Simulation summary

1. stannite CFTS: r2SCAN+rVV10 volumetric mass density 4.59 g cm⁻³, ΔE vs. competing phases 24 meV per atom, cohesive energy Ec 4.09 eV per atom [experiment: density 4.4 g/cm³ (stannite, average for mineral)]
2. HfTi2Ni9 (P4/mmm): r2SCAN meta-GGA volumetric mass density 9.41 g cm⁻³, cohesive energy Ec 5.25 eV per atom, DOS at EF 0.166 per eV per atom
3. monoclinic MnFe3Ir3Pd (C2/m): r2SCAN meta-GGA volumetric mass density 13.72 g cm⁻³, cohesive energy Ec 5.55 eV per atom, DOS at EF 0.338 per eV per atom
4. SrIn2 (P63/mmc): r2SCAN meta-GGA volumetric mass density 5.90 g cm⁻³, ΔE vs. competing phases -101 meV per atom, cohesive energy Ec 2.82 eV per atom, DOS at EF 0.11 per eV per atom
5. orthorhombic LiAlRe2O8 (Cmmm): r2SCAN meta-GGA volumetric mass density 7.26 g cm⁻³, ΔE vs. competing phases 64 meV per atom, cohesive energy Ec 5.71 eV per atom
6. trigonal LiTaN2 (P-3m1): r2SCAN meta-GGA volumetric mass density 7.86 g cm⁻³, ΔE vs. competing phases 143 meV per atom, cohesive energy Ec 5.91 eV per atom
7. calcite calcium carbonate: r2SCAN meta-GGA volumetric mass density 2.71 g cm⁻³, ΔE vs. competing phases -223 meV per atom, cohesive energy Ec 6.08 eV per atom [experiment: density 2.72 g/cm³ (calcite, specific gravity), cohesive energy 2849.3 kJ/mol (298.15 K, enthalpy of atomisation at 298 K)]
8. rhombohedral Ni3GeBiS2 (R-3m): r2SCAN meta-GGA volumetric mass density 7.51 g cm⁻³, ΔE vs. competing phases 89 meV per atom, cohesive energy Ec 3.98 eV per atom, DOS at EF 0.28 per eV per atom
9. NiSiN2 (I212121): r2SCAN meta-GGA volumetric mass density 4.79 g cm⁻³, ΔE vs. competing phases 138 meV per atom, cohesive energy Ec 5.34 eV per atom
10. orthorhombic Zn2TeCl2 (P2_12_12_1): r2SCAN+D4 volumetric mass density 4.25 g cm⁻³, ΔE vs. competing phases 26 meV per atom
11. Ca3Mn2ZnP4 (P3m1): r2SCAN+rVV10 volumetric mass density 3.29 g cm⁻³, cohesive energy Ec 3.94 eV per atom
12. Sr2CuIrO6 (I4/m): r2SCAN meta-GGA volumetric mass density 7.16 g cm⁻³, DOS at EF 0.16 per eV per atom
13. Cs2RbVCl6 (Fm-3m): r2SCAN+U volumetric mass density 3.11 g cm⁻³
14. tetragonal KCuMnF6 (P-42_1m): DFT (PBE) volumetric mass density 3.28 g cm⁻³, ΔE vs. competing phases 25 meV per atom, cohesive energy Ec 3.95 eV per atom, DOS at EF 0.18 per eV per atom
15. rhombohedral BaCo(CO3)2 (R-3): r2SCAN meta-GGA volumetric mass density 4.26 g cm⁻³, ΔE vs. competing phases 26 meV per atom, cohesive energy Ec 5.79 eV per atom
16. CaMgNiSn (F-43m): DFT (PBE) volumetric mass density 5.07 g cm⁻³, ΔE vs. competing phases 272 meV per atom, cohesive energy Ec 3.02 eV per atom, DOS at EF 0.32 per eV per atom